DFT results

Compound; Space group; System; experiment; Method; Remark; Ionization potential [eV]
Si2CGe; Pmn21; (100) surface, 8.4 Å film; -; PBEsol; -; 4.88
2H-WTe2; P63/mmc; sheet, 4 layers; -; HSE06@PBE; -; 4.67
MgCdI4; C2/m; sheet, 1 layer; -; LDA; -; 6.58
InGaAsSb (112̄0) surface; P3m1; 8.5 Å thick film; -; LDA; -; 5.05
ordered AlTe₀.₅Se₀.₅; -; Sb_Se defect in a sheet, 1-in-9 replacement; -; PBE0@PBE; doubtful; 5.91
ordered In₀.₅Ga₀.₅As; -; film, in (100) orientation,, t_film ≈ 12 Å, surface ∥ parent {11-20}_hex, Sb replacing the outermost As; -; PBEsol+D3(BJ); -; 4.88
antifluorite Li2Se; Fm-3m; (111) surface, 6.9 Å film; -; PBEsol+D3; -; 4.54
SnO; Pmn21; sheet, 1 layer; SnO (P4/nmm): ionisation energy = 4.65 eV (film, p-type, measured in air, photoelectron spectroscopy in air); HSE06@PBE; -; 6.03